Calculated properties

compound, system, theory, strongest attractive force pulling the nitrogen atom back towards the surface [eV/Å], height of the N atom above its initial position when the force peaks [Å], emission angle with respect to the normal at the moment the nitrogen escapes the surface [degrees], lateral translational energy of N upon detachment from the surface [eV], E_k(slab) when the N gets clear of the surface [eV], largest displacement of any substrate atom when the nitrogen atom breaks free of the surface [Å]
initially clean Ru(0001) surface with N at a coverage of 1.3 × 10¹⁴ cm⁻², "recoil ejection of N from the surface, single trajectory, topmost N bonded to 3 Ru atoms of the slab and given 6.583 eV of kinetic energy along the outward normal, 0.76 nm² supercell, T = 0 K", r2SCAN molecular dynamics, 5.79, 0.88, 4, 0.00, 0.25, 0.15